tetragonal ScMnAsO (space group P4/nmm), spins parallel / SCAN+rVV10 / calculated bandgap 0.0 eV
C6H3Cl2NO2 (space group P21/m) / DSH / calculated bandgap 4.9 eV
D022 VPt3 (space group I4/mmm), -3% uniaxial strain along [001] / WC / calculated bandgap 0.0 eV
Fe5Si (space group C2/m), spins ferromagnetic / r2SCAN+rVV10 / calculated bandgap 0.0 eV
tetragonal TaAg (space group P4/nmm) / HSEsol / calculated bandgap 0.0 eV
monoclinic Ru3Ni2Al5 (space group P2/m) / AM05 / calculated bandgap 0.0 eV
Y2S3 (space group Fddd), -1% biaxial strain in the (001) plane / DFT-HSE06 / calculated bandgap 2.7 eV [measured: unstrained Y2S3 (monoclinic, P21/m): band gap 2.58 eV]
monoclinic Ca2HgO2Br2 (space group C2/m) / DFT-r2SCAN / calculated bandgap 3.4 eV
monoclinic In6Al3GaP10 (space group Pm), -4.5% biaxial strain in the (100) plane, other dimensions held / r2SCANh / calculated bandgap 1.7 eV
tetragonal CdSnMg2Te4 (space group I-4) / DFT-HSE06 / calculated bandgap 1.4 eV
La8Sb3As2S3 (space group C2/m), +1% uniaxial strain along [001] / TM / calculated bandgap 0.0 eV
orthorhombic RuCo5 (space group Cmmm) / PBEsol+DMFT / calculated bandgap 0.0 eV
monoclinic C2CuN2Se2 (space group C2/m), at 0.5 GPa / MS-PBEl / calculated bandgap 0.0 eV
DyPtSb (space group I-4m2), +1% uniaxial strain along [001] / rMS-RPBEl / calculated bandgap 0.0 eV
trigonal Sn3Sc2Se6 (space group P-31m) / DFT-HSE06 / calculated bandgap 0.5 eV
trigonal WV2S4Se2 (space group P3m1) / PBEsol+DMFT / calculated bandgap 0.0 eV
triclinic Ta10Nb3 (space group P-1), at 6 GPa / DFT-PBEsol / calculated bandgap 0.0 eV
orthorhombic AgAuAl (space group Fmm2) / DFT-r2SCAN / calculated bandgap 0.0 eV
trigonal CuPtF6 (space group P-31c) / DFT (LDA) / calculated bandgap 0.0 eV
trigonal MgHgS2 (space group P3m1) / evGW0@r2SCAN / calculated bandgap 2.0 eV
triclinic InPd4BiSb2 (space group P1) / BEEF-vdW / calculated bandgap 0.0 eV
PbZrO3 (space group Amm2) / DD-r2SCANH / calculated bandgap 4.3 eV
Ga7NP6 (space group R3m) / DFT-r2SCAN (remark: doubtful: the gap is so narrow that the bands may be crossed or inverted) / calculated bandgap 0.0 eV
monoclinic La2NiGaO6 (space group C2/m), spins ferromagnetic / DFT-HSE06 / calculated bandgap 1.4 eV
anatase-type ZrO2 / DFT-PBEsol / calculated bandgap 3.9 eV [measured: ZrO2 (phase not stated): band gap 5.8 eV (gate oxide)]
orthorhombic Cu7AgIn (space group Imm2) / TM / calculated bandgap 0.0 eV
rhombohedral In6GaP7 (space group R3) / DFT-HSE06 / calculated bandgap 1.5 eV
gahnite (ZnAl2O4), +0.5% uniaxial strain along [110] / DD-r2SCANH / calculated bandgap 7.5 eV
Bi2Se3O10 (space group C2/c) / DFT-PBEsol / calculated bandgap 3.3 eV
rhombohedral Rh4BiP3S4 (space group R3), P1 order with 50% unlike pairs / B3PW91 / calculated bandgap 2.0 eV
triclinic C4H20B4Cl2N2O6 (space group P-1), at 1 GPa / revM06 / calculated bandgap 7.3 eV
triclinic In2GaBNP3 (space group P1), +2% biaxial strain in the (010) plane / GW (G0W0@r2SCAN) / calculated bandgap 0.7 eV